First-principles data

In4NAs3 (P-4m2, #115), neutral nitrogen self-interstitial (N_i), 32-atom cell by HISS (remark: doubtful: the moment doesn't fit the electron count, so bands are partly filled on this k-mesh) => computed gap between the highest occupied and lowest unoccupied levels 0.000 eV, cell spin magnetic moment 1.25 μB, largest atomic spin magnetic moment 0.316 μB
Pb4AsSbBr2 (P2/m), I substituting for Br (site 2 of 2), 1 in 8 by DFT (r2SCAN) => computed gap between the highest occupied and lowest unoccupied levels 0.000 eV
KNaTeBr6 (P312), neutral Br interstitial, 27-atom cell by hybrid DFT (HSE06) => computed gap between the highest occupied and lowest unoccupied levels 1.871 eV, cell spin magnetic moment 1 μB, largest atomic spin magnetic moment 0.437 μB
In7Te10 (R32), Fe substituting for Te (site 5 of 5), 1 in 20 by DFT-PBEsol => computed gap between the highest occupied and lowest unoccupied levels 0.194 eV
In2Ga6As5Sb3 (P3m1, #156), selenium atom occupying an antimony lattice site (SeSb) (next to 1 Ga and 3 In), 1 in 9 by hybrid DFT (HSE06) => computed gap between the highest occupied and lowest unoccupied levels 0.000 eV
SrCdSbBr (R-3m, #166), selenium atom occupying an antimony lattice site (SeSb), 1 in 8 by HSE06+D3(BJ) => computed gap between the highest occupied and lowest unoccupied levels 0.000 eV
orthorhombic magnesium silicon nitride, molybdenum atom occupying a silicon lattice site (MoSi), 1 in 8 by DD-r²SCANH => computed gap between the highest occupied and lowest unoccupied levels 3.373 eV, cell spin magnetic moment 2 μB, largest atomic spin magnetic moment 1.602 μB
In4GaAs4Sb (Cm, #8) by vdW-DF2 => computed gap between the highest occupied and lowest unoccupied levels 0.000 eV
alpha2-trititanium aluminide, indium atom occupying a titanium lattice site (InTi), 1 in 18 by hybrid DFT (HSE06) => computed gap between the highest occupied and lowest unoccupied levels 0.000 eV
Pb2CdS2Se (I4/mmm, #139), phosphorus atom occupying a sulfur lattice site (PS), 25% P by hybrid DFT (HSE06) => computed gap between the highest occupied and lowest unoccupied levels 0.000 eV
Na2CoSnO4 (P2/m), N substituting for O (3-fold site), 1 in 16 by DFT-PBEsol => computed gap between the highest occupied and lowest unoccupied levels 0.106 eV
Hg3ZnTe4 (Amm2), As substituting for Te (next to 3 Hg and 1 Zn), 25% As by BEEF-vdW => computed gap between the highest occupied and lowest unoccupied levels 0.000 eV
Ge4Si3 (Cm, #8), neutral silicon vacancy defect (VSi) (site 4 of 6), 42-atom cell by DFT-PBEsol => computed gap between the highest occupied and lowest unoccupied levels 0.000 eV
Cd7Se5Te2 (R3m, #160), mercury atom occupying a cadmium lattice site (HgCd) (site 7 of 7), 1 in 21 by DFT-PBEsol => computed gap between the highest occupied and lowest unoccupied levels 0.000 eV
BeAg2SnSe4 (I-42m, #121), copper atom occupying a beryllium lattice site (CuBe), 1 in 4 by WC => computed gap between the highest occupied and lowest unoccupied levels 0.000 eV
CdHgSTe (P3m1, #156), neutral sulfur vacancy defect (VS) (site 2 of 3), 36-atom cell by HSE03 => computed gap between the highest occupied and lowest unoccupied levels 0.000 eV